Simulation summary

compound & symmetry & case & functional & result & experiment \\
\hline
hexagonal Ti$_{2}$TaB$_{6}$ & No. 191 & - & MACE-MPA-0 (machine-learned potential) & lowest optical phonon frequency at Γ (imaginary shown as negative) 209.4 cm⁻¹ & - \\
NiCo2Ga3 & P4/mmm & - & GGA-PBEsol & lowest optical phonon frequency at Γ (imaginary shown as negative) 113.4 cm⁻¹ & - \\
monoclinic Y$_{2}$In$_{2}$Se$_{5}$S & No. 8 & - & rVV10 & lowest optical phonon frequency at Γ (imaginary shown as negative) 29.63 cm⁻¹ & - \\
BaSi6N8O & Imm2 & at 9 GPa & r2SCAN meta-GGA & lowest optical phonon frequency at Γ (imaginary shown as negative) 80.60 cm⁻¹; average high-frequency dielectric constant 3.975; n$_{avg}$ (long-wavelength limit, mean over directions) 1.994 & - \\
Ba4SeS2Te & Pmmm & +1% uniaxial strain along [001] & GGA-PBEsol & lowest optical phonon frequency at Γ (imaginary shown as negative) 39.28 cm⁻¹; average high-frequency dielectric constant 5.469; n$_{avg}$ (long-wavelength limit, mean over directions) 2.339 & - \\
Ti2VB2 & P4/mbm & - & PET-MAD-S 1.6 (machine-learned potential) & lowest optical phonon frequency at Γ (imaginary shown as negative) 172.8 cm⁻¹ & - \\
hexagonal LaPtZn & No. 187 & - & PET-OMat-S (machine-learned potential) & lowest optical phonon frequency at Γ (imaginary shown as negative) 69.10 cm⁻¹ & - \\
8H-ZnS & P63mc & at 3 GPa & GGA-PBEsol & lowest optical phonon frequency at Γ (imaginary shown as negative) 32.51 cm⁻¹; lattice thermal conductivity (κ$_{xx}$ + κ$_{yy}$ + κ$_{zz}$)/3 at 300 K 30.91 W/(m·K); lattice thermal conductivity perpendicular to the c axis at 300 K 32.47 W/(m·K); lattice thermal conductivity κ$_{L}$ along c at 300 K 27.77 W/(m·K); mean phonon thermal conductivity κ$_{ph}$ at 300 K, excluding phonon-isotope scattering 35.36 W/(m·K) & ZnS (cubic, F-43m): thermal conductivity = 27 W/(m K) (single crystal, undoped); ZnS (wurtzite, P63mc) at ambient pressure: thermal conductivity = 27 W/(m K) (in the basal plane) \\
monoclinic Ge$_{5}$Si$_{3}$ & No. 6 & - & r2SCAN meta-GGA & lowest optical phonon frequency at Γ (imaginary shown as negative) 67.19 cm⁻¹ & - \\
orthorhombic NbAu & No. 67 & - & PET-MAD-S 1.6 (machine-learned potential) & lowest optical phonon frequency at Γ (imaginary shown as negative) 27.37 cm⁻¹ & - \\
trigonal BaSrCa$_{2}$O$_{2}$Te$_{2}$ & No. 156 & (0001) in-plane biaxial strain of +3.6% & r²SCAN+D4 & lowest optical phonon frequency at Γ (imaginary shown as negative) 47.55 cm⁻¹; average high-frequency dielectric constant 4.181; n$_{avg}$ (long-wavelength limit, mean over directions) 2.045; double refraction (n$_{e}$ − n$_{o}$) -0.017 & - \\
rhombohedral Sc$_{2}$Co$_{3}$Ga & No. 166 & - & HSE03 & lowest optical phonon frequency at Γ (imaginary shown as negative) 91.21 cm⁻¹ & - \\
Au2AgCuIn2 & P-4m2 & - & r2SCAN meta-GGA & lowest optical phonon frequency at Γ (imaginary shown as negative) 49.14 cm⁻¹ & - \\
cadmoselite (CdSe) & - & (10-10) in-plane biaxial strain of -2% & HSE06 hybrid DFT & lowest optical phonon frequency at Γ (imaginary shown as negative) 34.04 cm⁻¹ & - \\
tetragonal CaLa$_{2}$Ga$_{3}$ & No. 123 & under uniaxial strain of +2.4% in the [001] direction & r2SCAN meta-GGA & lowest optical phonon frequency at Γ (imaginary shown as negative) 57.66 cm⁻¹ & - \\
monoclinic ZrGe$_{3}$S$_{2}$Se$_{6}$ & No. 6 & - & rVV10 & lowest optical phonon frequency at Γ (imaginary shown as negative) 19.21 cm⁻¹ & - \\
hexagonal RbBaP & No. 194 & - & GAM & lowest optical phonon frequency at Γ (imaginary shown as negative) -27.26 cm⁻¹ & - \\
MgHg3SeTe3 & R3m & - & SOGGA & lowest optical phonon frequency at Γ (imaginary shown as negative) 16.08 cm⁻¹ & - \\
MAX-phase Ta$_{2}$GaC & - & (0001) in-plane biaxial strain of -1.2% & r2SCAN meta-GGA & lowest optical phonon frequency at Γ (imaginary shown as negative) 63.32 cm⁻¹ & - \\
tetragonal Pb$_{2}$Fe$_{2}$OS$_{2}$F$_{2}$ & No. 139 & (001) in-plane biaxial strain of -3% & GGA-PBEsol & lowest optical phonon frequency at Γ (imaginary shown as negative) 48.69 cm⁻¹ & - \\
trigonal Ga$_{7}$AlS$_{8}$ & No. 156 & under uniaxial strain of -0.5% in the [11-20] direction & r²SCAN+D3(BJ) & lowest optical phonon frequency at Γ (imaginary shown as negative) 15.30 cm⁻¹ & - \\
NiAs-type TiSe & - & (11-20) in-plane biaxial strain of +1% & PET-MAD-S 1.6 (machine-learned potential) & lowest optical phonon frequency at Γ (imaginary shown as negative) 167.4 cm⁻¹ & - \\
rhombohedral Mg$_{3}$Zr$_{2}$ & No. 166 & (0001) in-plane biaxial strain of +3% & DFT-LDA & lowest optical phonon frequency at Γ (imaginary shown as negative) 68.02 cm⁻¹ & - \\
tetragonal InBN$_{2}$ & No. 115 & (110) in-plane biaxial strain of +1.5% & GGA-PBEsol & lowest optical phonon frequency at Γ (imaginary shown as negative) 236.1 cm⁻¹; lattice thermal conductivity (κ$_{xx}$ + κ$_{yy}$ + κ$_{zz}$)/3 at 300 K 33.37 W/(m·K); lattice thermal conductivity perpendicular to the c axis at 300 K 36.54 W/(m·K); mean phonon thermal conductivity κ$_{ph}$ at 300 K, excluding phonon-isotope scattering 33.64 W/(m·K) & - \\